| crystal | symmetry | system | functional | remark | result |
|---|---|---|---|---|---|
| amorphous Al2O3 on amorphous InGaZnO4 | - | O vacancy with added H (charge +3; 0.4 Å into the amorphous InGaZnO4 from the interface; nearest its centre are H at 0.0 Å, O at 1.0 Å and O at 2.3 Å) in a stack | PBEsol on HSE06 geometries | atoms' shifts narrowly missed their lab check; one small model of the interface; includes a wider rearrangement of the stack; an unsure alignment; atoms move off their sites; the passivant doesn't stay bonded at the defect | defect-induced O 1s core-level binding-energy shift without final-state effects, for an individual atom 1.0 Å from the defect centre 1.71 eV; defect-induced O 1s core-level binding-energy shift without final-state effects, for an individual atom 2.3 Å from the defect centre 0.35 eV; defect-induced O 1s core-level binding-energy shift without final-state effects, for an individual atom 2.4 Å from the defect centre 0.86 eV; defect-induced O 1s core-level binding-energy shift without final-state effects, for an individual atom 2.5 Å from the defect centre 0.61 eV; defect-induced Ga 2p core-level binding-energy shift without final-state effects, for an individual atom 2.5 Å from the defect centre 0.24 eV; defect-induced In 3d core-level binding-energy shift without final-state effects, for an individual atom 2.5 Å from the defect centre 0.54 eV |
| amorphous Ga2O3 (a-Ga2O3) | - | Ga atom (bonded to 6 O; 3.91 Å from the defect) at an O vacancy (charge +2; the missing O was bonded to 3 Ga; nearest metals Ga at 1.6 Å, Ga at 2.1 Å, Ga at 2.2 Å, Ga at 3.1 Å and Ga at 3.3 Å) | LAK on r2SCAN geometries | such values missed their lab check; a learned potential made the glass; includes a lasting rearrangement of the glass | nuclear quadrupole coupling constant C_Q of ⁷¹Ga -11.5 MHz |
| gaseous Cr(C6H6)(CO)2 | - | name: (benzene)dicarbonylchromium | PBE0-D3(BJ)//ωB97X-D3(BJ) | a ground state's spin is unsure | electronic energy of the singlet state with respect to the triplet state 0.23 eV |
| Mo (molybdenum) | No. 229 | I randomly substituted for Mo, 3.0 for every 100 atomic sites of the perfect crystal | PBEsol | - | typical spacing from one iodine atom to the closest other iodine atom 5.30 Å; typical shortest I–Mo distance for each I atom 2.73 Å; typical spacing from one molybdenum atom to the closest other molybdenum atom 2.67 Å |
| pristine Rh(111) | - | ordered monolayer of the carboxylic acid C7H6O2 (R-COOH → RCOO* + ½ H2, R = phenyl), packing density 3.22 molecules/nm², 1 per supercell | rev-vdW-DF2 | - | average number of molecule–surface bonds 2 per molecule; bond length ⟨r(O_mol–Rh_surf)⟩ 2.07 Å |
| (101) surface of α-cristobalite SiO2 with 4.9 Q³ silanols/nm² | - | band of the Si-O stretch of O bonded to Ir and Si (mixed with the rock of CH2 bonded to two C; 2 modes per cell) at the reacting site after the step O-H* + Ir(EtCp)(cod) → O-Ir(cod)* + EtCpH (cod = 1,5-cyclooctadiene), 1.6 nm² surface cell | rev-vdW-DF2 | such values missed their lab check in r2SCAN+rVV10; the product may have lower forms | intensity-weighted average harmonic wavenumber 985 cm⁻¹ |
| TiSi2 | Cmcm | Ta migration by the vacancy mechanism, on Ti's site, paired with a vacancy of Ti, axes a < c < b, rich limits set by the pure elements or spontaneous vacancies, ignoring other compounds | PBEsol on r2SCAN geometries | the same calculation in r2SCAN missed its lab check; an upper bound; diffusion in real samples may be far faster | E_a for diffusion, equilibrium c_v, Ti-rich 8.47 eV; E_a for diffusion, equilibrium c_v, Si-rich 6.46 eV |
| ZrF3-NHZr(OH)3 + HF/H3O⁺ reaction (aq, Zr–N cleavage, cluster model of oxidized Zr nitride surface) | - | 3 extra explicit H2O, [preassociated etchant] = 1 M, via initial coordination of the entering group to the metal | r2SCAN-D4/SMD//B3LYP-D4 | this method missed its lab check; includes the metal's uptake of water; the metal may hold too few waters; forms with a further bridge, which can be much lower, were left out | Gibbs free energy of TS2 (Zr–N bond cleavage) relative to the separated reactants at 25 °C -178.6 kJ/mol; G_rel of the product complex (25 °C, reference: infinitely separated reactants) -293.4 kJ/mol |
| aminated monoclinic HfO2(001), with 3.8 bridging NH2 and 3.8 bridging OH per nm² | - | gain peak (mostly the symmetric N-H stretch of weakly hydrogen-bonded NH2 bonded to two Hf) in the infrared difference spectrum (after less before, reacting groups only, field normal to the surface, 20 cm-1 line width) of the step N-H* + HfCl4 → N-HfCl3* + HCl, 1.1 nm² cell | r2SCAN+rVV10 | not checked against measurements; the product may have lower forms | infrared intensity per cell of a single line as high as the gain peak 21 km/mol |
| CH3N(CH3)CH2CHCH2 on Al/Cu-terminated θ-CuAl2(101) | - | - | RPBE//rev-vdW-DF2 | the same calculation in rev-vdW-DF2 missed its lab check | chemisorption or physisorption energy (negative if bound) -0.18 eV; formation energy E_f with respect to gaseous CH4, NH3 and H2 5.99 eV |
| gas-phase dissociative electron attachment e⁻ + BMe2Ph → BMe2⁻ + Ph | - | - | CCSD(T)//ωB97X-D3(BJ) | not checked against measurements | thermochemical threshold E_th(0 K) 4.84 eV |
| Mg-doped InAlP2 (P-4m2, 6.25% of In sites substituted, 6.8×10²⁰ cm⁻³) | - | ordered alloy, periodically repeated neutral dopants, lattice constants fixed at the undoped r2SCAN values, no SOC | HSE06 on r2SCAN geometries | this method missed its lab check | calculated change in E_g with doping (host-like valence edge to host-like conduction edge) -0.016 eV |
| slab of Ge(111) whose top-layer atoms are each capped with one H | - | etch step (*Ge)2GeH2 + H(g) → (*Ge)GeH3 + *Ge• (H• breaking the Ge-Ge back bond; once the site has reacted with 1 H2), cell area 1.25 nm² | HSE06-D3(BJ)//r2SCAN+rVV10 | not checked against measurements; includes the relief of any strain from the step before | product energy minus the sum of the isolated reactant energies -1.24 eV |
| H interstitial in the interfacial region of Al2O3 on As-terminated (001) GaAs | - | 7.3 Å into the GaAs from interface 2, the lower As-terminated (001) face of GaAs against Al2O3, bonded to 1 As + 1 Ga at charge +1, bonded to 1 Ga at charge -1 | TASK | one site in one model; a metastable level in HSE06; its depth differs with its charge; the same calculation in HSE06 missed its lab check | ε(0/-1) − E_VBM, GaAs 0.50 eV |
| amorphous In-Ga-Zn oxide (In:Ga:Zn = 4:1:1) | - | Ga atom (bonded to 4 O at 1.83 to 1.94 Å), defect-free, quenched sample 6 | r2SCAN with semicore states | such values missed their lab check; a learned potential made the glass; the sign means little, as η is near 1 | nuclear quadrupole coupling constant C_Q of ⁷¹Ga 17.8 MHz |
| slab of Si(110) whose top-layer atoms are each capped with one H | - | etch step (*Si)(*SiH)2Si(OH) + H2O(g) + NH3(g) → (*SiH)2Si(OH)2 + *SiH + NH3(g) (H2O breaking the Si-Si back bond, with NH3 as the proton's relay), cell area 1.25 nm² | r2SCAN+rVV10 | the saddle covers only a later part of the step | lower bound for the imaginary wavenumber at the transition state 1066 cm⁻¹ |
| alpha-Al2O3 | R-3c | C on Al's site next to Si on Al's site, charge -1, spin 1/2, about C1 symmetry, nucleus: Si with 3 O at 1.61 to 1.63 Å and 1 C at 1.79 Å, part of the defect, 1.79 Å from the atom with the most spin | DD-PBE0 on HSE06 geometries | - | N↑ − N↓ in the atom's Voronoi cell 0.005 electrons |
| wurtzite ZnS with 25% Ca on the cation sublattice | - | 0 GPa, Zn36Ca12S48 quasirandom supercell, single configuration | r2SCAN+rVV10 | - | mean q_B(Zn) 0.96 e; mean q_B(Ca) 1.51 e; mean q_B(S) -1.10 e |
| bare Ru(0001) surface | - | band of the rock of CH2 bonded to three Ru (mixed with the wag of CH2 bonded to three Ru; one mode per cell) at the reacting site after the step Me* → CH2* + H* (earlier: Me is adsorbed alone), 1.0 nm² surface cell | r2SCAN+rVV10 | not checked against measurements; the product may have lower forms | infrared intensity per cell for polarization perpendicular to the surface 0.4 km/mol |
| wurtzite gallium nitride | No. 186 | Li replacing Ga paired with Fe replacing Ga, charge +1, spin 3, about Cs symmetry, nucleus: Ga with 4 N at 1.93 to 1.96 Å, 3.2 Å from the atom with the most spin, mean of 2 alike, the lower in isotropic coupling's size of 2 such | HSE06 | may be spin-contaminated; the isotropic part lacks core polarization | smallest-magnitude principal value of the ⁶⁹Ga hyperfine tensor -9.09 MHz; middle principal value of A(⁶⁹Ga) by magnitude -12.0 MHz; ⁶⁹Ga principal hyperfine coupling constant (largest in magnitude) -12.5 MHz |
| Ge on Si's site near the interface of SiO2 on Si0.75Ge0.25(001) strained to Si | - | 2.2 Å into the amorphous SiO2 from interface 1, at a site bonded to 4 O, Fermi level at the VBM of Si0.75Ge0.25, against Ge and Si | HSE06 | one site in one model; not checked against measurements | E_f (q = 0) 3.69 eV |
| amorphous In-Ga-Zn oxide (In:Ga:Zn = 1:1:2) | - | Zn atom (bonded to 4 O at 1.90 to 2.04 Å), defect-free, quenched sample 8 | LAK on r2SCAN geometries | such values missed their lab check; a learned potential made the glass | C_Q(⁶⁷Zn) -22.1 MHz |
| amorphous Ga-Zn mixed oxide with a molar Ga-to-Zn ratio of 2:1 | - | Ga atom (neighbours O at 1.78, 1.85, 1.86 and 1.90 Å; nearest metal Ga at 2.85 Å), defect-free, melt-quenched sample 7 | r2SCAN ΔSCF | not checked against measurements; a learned potential made the glass | E_B(Ga 2p) − ⟨E_B(Ga 2p, defect-free film)⟩ -0.02 eV |
| interstitial oxygen near the interface of SiO2 on Si3N4 | - | depth 1.4 Å in amorphous Si3N4 measured from interface 2, 2 Si bonds in the +2 charge state, 2 Si bonds in the -2 charge state, E_F at VBM(a-Si3N4), chemical potential from isolated O2 | HISS | one site in one model; includes a wider rearrangement of the stack; the defect moves or rebonds away from this site; not converged with the cell's size; its depth differs with its charge; not checked against measurements | E_f (q = +2) -1.90 eV |